First-principles data

amorphous SiO₂ with a surface OH density of 4.1 nm⁻², band of the antisymmetric C-H stretch of CH3 bonded to N (the highest in wavenumber of 3 such; one mode per cell) at the reacting site after the step O-H* + O-Hf(C5H5)(NMe2)2* → (O)2Hf(C5H5)(NMe2)* + HNMe2 (earlier: HfCp(NMe2)3 binds at O-H and loses NMe2 as HNMe2), 1.5 nm² cell / rev-vdW-DF2 (remark: such values missed their lab check in r2SCAN+rVV10; one small patch, and a learned potential made the glass; the product may have lower forms) / harmonic wavenumber 3022 cm-1
Si(100)-(2×1), with one OH and one H on each dimer, and every OH on the same side of the row, band of the rock of CH3 bonded to C (mixed with the skeletal bend at N bonded to two C and Hf; skeletal bend at Hf bonded to three N and O; the 3rd highest in wavenumber of 3 such; one mode per cell) at the reacting site after the step O-H* + Hf(NEtMe)4 → O-Hf(NEtMe)3* + HNEtMe, 1.2 nm² cell / r2SCAN+rVV10 (remark: the product may have lower forms) / harmonic wavenumber 449 cm-1 / harmonic wavenumber after deuteration (H → D) 400 cm-1
monoclinic HfO₂, defect pair of an In atom occupying a Hf lattice site and a N atom occupying an O lattice site, charge +1, at a 3-fold site of O, C1 symmetry, local vibrational mode: the only one, mainly a stretch of O-N / RPBE at r2SCAN's lattice (remark: its lab check passed, but had no case like this) / harmonic wavenumber 946 cm-1
β-Si₃N₄ in #176, H in an interstitial position, charge -1, Cs symmetry, local vibrational mode: the 2nd highest of 3 / HSE06 at r2SCAN's lattice / harmonic wavenumber 1791 cm-1
4H-SiC in #186, O in an interstitial position, 4H polytype, charge 0, Cs symmetry, local vibrational mode: the only one, an asymmetric C-O-Si stretch / HSE06 at r2SCAN's lattice / harmonic wavenumber 1309 cm-1
amorphous Al₂O₃ with a surface OH density of 7.2 nm⁻², loss peak (mostly the O-H stretch of OH bonded to Al) in the infrared difference spectrum (after less before, reacting groups only, field normal to the surface, 20 cm-1 line width) of the step O-H* + SiMe3(NMe2) → O-SiMe3* + HNMe2, 1.1 nm² cell / r2SCAN+rVV10 (remark: such values missed their lab check in r2SCAN+rVV10; one small patch, and a learned potential made the glass; the product may have lower forms) / harmonic wavenumber 3892 cm-1